When amorphous Ga-Zn oxide (Ga:Zn = 1:5) (defect-free) is calculated with HSE06 ΔSCF on r2SCAN geometries (remark: such values missed their lab check; a learned potential made the glass), the shift of the mean BE(O 1s) − BE(Zn 2p) versus crystalline ZnO, maximum over 7 quenched samples is -0.12 eV and the 1σ spread of the change in the mean binding energy difference (O 1s − Zn 2p) across 7 quenched samples is 0.1 eV.